Simulation summary

According to r2SCAN+rVV10 with HSE06 band edges, a film of PbI2(0001) (P63mc) [4H polytype] on PrBr3(10-10) (P63/m) (remark: 4f levels left out) has a valence band offset (PbI2 relative to PrBr3) of 1.08 eV and a conduction band offset (PbI2 relative to PrBr3) of -1.03 eV.

According to r2SCAN, Pt2InSn (P-6m2, #187) has a magnetization M of 0.00 Bohr magnetons per atom.

According to r2SCAN+rVV10, Pnma Pt2Ge3(100) on P42/nmc ZrO2(101) (remark: this method failed a lab check: work of separation) has a W_sep of 1.12 J/m^2.

At the r2SCAN+rVV10 level, a film of Sr2Nb5O9(001) (P4/mmm) on KNbO3(100) (Amm2) shows a shortest film–substrate distance of 2.02 Å and an interface dipole potential step ΔV of 0.462 eV.

At the r2SCAN+rVV10 with HSE06 band edges level, a film of ZrO2(100) (P42/nmc) on MgF2(110) (P42/mnm) shows a valence band offset (ZrO2 relative to MgF2) of 3.25 eV and a conduction band offset (ZrO2 relative to MgF2) of -0.688 eV.

At the r2SCAN+rVV10 level, a film of InP(100) (F-43m) on LaOS(201) (Cmce) shows a W_sep of 0.867 J/m^2, a shortest film–substrate distance of 2.12 Å and an interface dipole potential step ΔV of 0.901 eV.

According to r2SCAN+rVV10, P-6m2 WC(10-10) on Fd-3m Ge(111), fit 2 has a shortest film–substrate distance of 2.00 Å and an interface dipole potential step ΔV of 0.528 eV.

At the r2SCAN+rVV10 with HSE06 band edges level, I-42d CuGaSe2(101) on I-42d CuInSe2(101) shows a valence band offset (CuGaSe2 relative to CuInSe2) of -0.0250 eV and a conduction band offset (CuGaSe2 relative to CuInSe2) of 0.597 eV.

At the r2SCAN+rVV10 with HSE06 band edges level, a film of Si(110) (Fd-3m) on OsSi(110) (P213) shows a valence band offset (Si relative to OsSi) of -0.560 eV and a conduction band offset (Si relative to OsSi) of -0.239 eV.

At the r2SCAN+rVV10 level, Pbcn Mo2C(010) on I41/amd TiO2(101) (remark: this method failed a lab check: work of separation) shows a W_sep of 1.81 J/m^2.

According to r2SCAN+rVV10 with HSE06 band edges, Cmcm CaSO4(001) on I41/amd YPO4(100), fit 2 has a valence band offset (CaSO4 relative to YPO4) of 0.289 eV and a conduction band offset (CaSO4 relative to YPO4) of 0.635 eV.

At the r2SCAN level, BeZn2P2 (P42/nmc, #137) shows a volume per atom of 16.5 Å^3/atom.

At the r2SCAN+rVV10 with HSE06 band edges level, a film of SrF2(110) (Fm-3m) on SrSnO3(001) (Pnma) shows a valence band offset (SrF2 relative to SrSnO3) of -1.93 eV and a conduction band offset (SrF2 relative to SrSnO3) of 3.56 eV.

According to r2SCAN+rVV10, a film of Os(0001) (P63/mmc) on Ni2Si(001) (Pnma) has a W_sep of 4.79 J/m^2, a shortest film–substrate distance of 2.37 Å and a contact potential difference of 0.380 eV.

At the r2SCAN level, Mg2TiIr2 (P-3m1, #164) shows a formation energy of -0.48 eV per atom.

According to r2SCAN+rVV10, WSSe monolayer (S side down) contacted by Mg(0001) has an unrelaxed W_sep of 0.535 J/m^2, an out-of-plane spacing between the 2D layer and the electrode of 2.69 Å, a WF of the contact of 3.89 eV and a vacuum level shift on adding the 2D layer of -0.145 eV.

At the r2SCAN+rVV10 level, a film of LaRh(111) (Cmcm) on InAs(110) (F-43m) (remark: this method failed a lab check: work of separation) shows a W_sep of 1.70 J/m^2.

According to r2SCAN+rVV10, P4/nmm WO3(001) on C2/c BiO2(100) has a W_sep of 0.248 J/m^2, a shortest film–substrate distance of 2.80 Å and an interface dipole potential step ΔV of 0.715 eV.

According to r2SCAN+rVV10, a film of BN(0001) (P63/mmc) on Ba2ZrO4(001) (I4/mmm), fit 2 has a W_sep of 0.266 J/m^2, a shortest film–substrate distance of 3.02 Å and an interface dipole potential step ΔV of -0.0293 eV.

At the r2SCAN+rVV10 level, YZrTe2 (P-3m1, #164) shows a bulk modulus B_0 of 81 GPa.

According to r2SCAN+rVV10, TiN(001) on Al2O3(0001) (corundum structure) has a vertical distance across the interface of 2.18 Å.

According to r2SCAN+rVV10 with HSE06 band edges, a film of Li3PO4(101) (Pnma) on InP(100) (F-43m) has a valence band offset (Li3PO4 relative to InP) of -3.61 eV and a conduction band offset (Li3PO4 relative to InP) of 2.98 eV.

According to a dielectric-dependent hybrid + spin-orbit coupling, the β-Al0.5In0.25Ga1.25O3/β-(AlxGa1−x)2O3 (x = 0.375) heterojunction on β-Al0.75Ga1.25O3(−201) has a conduction band offset (β-Al0.75Ga1.25O3 relative to β-Al0.5In0.25Ga1.25O3) of 0.396 eV, a computed band gap E_g of β-Al0.5In0.25Ga1.25O3 of 5.25 eV and a computed band gap E_g of β-Al0.75Ga1.25O3 of 5.95 eV.

According to r2SCAN+rVV10, a film of CuBr(100) (F-43m) on Cu2ZnSnS4(100) (I-4) has a shortest film–substrate distance of 2.18 Å.

At the r2SCAN+rVV10 with HSE06 band edges level, a film of InSe(0001) (P63/mmc) on MoS2(0001) (R3m) shows a valence band offset (InSe relative to MoS2) of 0.0184 eV and a conduction band offset (InSe relative to MoS2) of -0.271 eV.

At the r2SCAN+rVV10 level, a film of CdCl2(0001) (R-3m) on InSe(0001) (P-6m2) shows a W_sep of 0.228 J/m^2, a shortest film–substrate distance of 3.81 Å and an interface dipole potential step ΔV of 0.00543 eV.

According to r2SCAN+rVV10 with HSE06 band edges, Pm-3m FeCo(110) on Fm-3m Li2S(111), fit 2 (remark: this method failed a lab check: a barrier's change between two metals on one substrate) has an E_c − E_F at the interface of 2.35 eV and an E_F − E_v at the interface of 1.97 eV.

According to r2SCAN+rVV10, Fm-3m LiF(100) on R-3m Ba3V2O8(01-15) has a W_sep of 0.576 J/m^2, a shortest film–substrate distance of 1.97 Å and an interface dipole potential step ΔV of -0.579 eV.

At the r2SCAN+rVV10 level, a film of CrO2(100) (P42/mnm) on Ni(110) (Fm-3m) shows a W_sep of 2.67 J/m^2, a shortest film–substrate distance of 1.90 Å and a contact potential difference of 2.03 eV.

According to HSE06 + spin-orbit coupling, the InxGa1−xAs (x = 0.5625)/Al0.0625Ga0.9375As0.4375Sb0.5625 heterojunction on InP(001) has a conduction band offset (Al0.0625Ga0.9375As0.4375Sb0.5625 relative to In0.5625Ga0.4375As) of 0.576 eV, a valence band offset (In0.5625Ga0.4375As relative to Al0.0625Ga0.9375As0.4375Sb0.5625) of -0.400 eV, a computed band gap E_g of In0.5625Ga0.4375As of 0.601 eV and a computed band gap E_g of Al0.0625Ga0.9375As0.4375Sb0.5625 of 0.777 eV.

At the HSE06 level, Ge2Si2O7 (C2/c) shows a computed band gap E_g of 6.07 eV.

At the r2SCAN+rVV10 with HSE06 band edges level, a film of Ga2AsP(100) (P-4m2) [zincblende (110)] on Ba3As2O8(01-12) (R-3m) shows a valence band offset (Ga2AsP relative to Ba3As2O8) of 3.77 eV and a conduction band offset (Ga2AsP relative to Ba3As2O8) of -0.739 eV.